{"compound": "FeNi(100) [P4/mmm] on ZnFe2O4(110) [Fd-3m]", "method": "r2SCAN+rVV10 with HSE06 band edges", "remark": "this method failed a lab check: a barrier's change between two metals on one substrate", "n-type barrier height [eV]": 0.85, "p-type barrier height [eV]": 2.04}
{"compound": "NdSe(100) [Fm-3m]/LaYO3(001) [Pnma]", "method": "r2SCAN+rVV10", "d_min (film–substrate) [angstrom]": 2.28, "interface dipole potential [eV]": -0.02}
{"compound": "BaTiO3/Ba0.5Ca0.5HfO3 on Ba0.5Ca0.5HfO3(001)", "method": "a dielectric-dependent hybrid with spin–orbit coupling", "remark": "this method failed a lab check: barrier for electrons", "ΔEc (Ba0.5Ca0.5HfO3 relative to BaTiO3) [eV]": 2.199}
{"compound": "film of AlP(110) [F-43m] on CuGaSe2(110) [I-42d]", "method": "r2SCAN+rVV10 with HSE06 band edges", "ΔEv (AlP relative to CuGaSe2) [eV]": -0.74, "ΔEc (AlP relative to CuGaSe2) [eV]": 0.16}
{"compound": "InSb0.1875As0.8125–AlSb heterointerface on a (110) GaSb substrate", "method": "HSE06 with spin–orbit coupling", "ΔEc (AlSb relative to InSb0.1875As0.8125) [eV]": 1.314, "ΔEv (InSb0.1875As0.8125 relative to AlSb) [eV]": -0.010, "theoretical Eg(InAs0.8125Sb0.1875) [eV]": 0.129, "theoretical Eg(AlSb) [eV]": 1.433}
{"compound": "WP2(010) [Cmc21]/YSb(100) [Fm-3m]", "method": "r2SCAN+rVV10", "work of separation [J/m^2]": 0.93, "d_min (film–substrate) [angstrom]": 2.49, "contact potential difference Φ(WP2) − Φ(YSb) [eV]": 0.97}
{"compound": "1L WS2 on a Mo(100) electrode", "method": "r2SCAN+rVV10", "work of separation without relaxation [J/m^2]": 1.874, "interface distance d [angstrom]": 2.147, "contact work function [eV]": 3.908, "vacuum level shift on adding the 2D layer [eV]": 0.565}
{"compound": "NiAl(110) [Pm-3m]/GaN(110) [F-43m]", "method": "r2SCAN+rVV10", "d_min (film–substrate) [angstrom]": 1.93, "interface dipole potential [eV]": 0.07}
{"compound": "crystalline NiW/a-HfO2, with 7 interfacial O atoms per nm²", "method": "r2SCAN with HSE06 band edges", "remark": "a learned potential made the glass; doubtful", "p-type barrier height [eV]": 3.221}
{"compound": "substitutional N on the As or P site at the In0.5Al0.5As/InP(001) heterointerface", "system": "1.43 x 10^14 cm^-2", "method": "HSE", "relative energy (P site in bulk-like InP vs. main interface site) [eV]": 0.32, "total energy with the impurity replacing As in the first atomic layer of In0.5Al0.5As minus that with it at the main interface site [eV]": 0.00, "relative energy (As site in bulk-like In0.5Al0.5As vs. main interface site) [eV]": -0.24}
{"compound": "AlP(110) [F-43m]/SrSnO3(010) [Pnma]", "method": "r2SCAN+rVV10", "work of separation [J/m^2]": 1.87, "d_min (film–substrate) [angstrom]": 1.80, "interface dipole potential [eV]": 1.56}
{"compound": "H-terminated diamond(111)–TiAl2 interface", "method": "r2SCAN with HSE06 band edges", "remark": "this method failed its lab check", "n-type barrier height [eV]": 4.80, "p-type barrier height [eV]": 0.49}